Computed values

orthorhombic HfO2 [Pca21, #29], Si_{Hf}–Si_{Hf} pair, charge -1, spin 1/2, about C1 symmetry, nucleus: O with 3 Hf at 2.07 to 2.12 Å, 2.85 Å from the atom with the most spin by PBEsol on HSE06 geometries (remark: this charge is never the stable one; the electron may be partly the host's own) => ¹⁷O Fermi contact term -43.5 MHz, anisotropic part b of the ¹⁷O hyperfine interaction (A∥ = a_iso + 2b) -6.70 MHz, eQV_zz/h at the ¹⁷O nucleus 1.50 MHz, atomic spin population (Voronoi partitioning) 0.071 electrons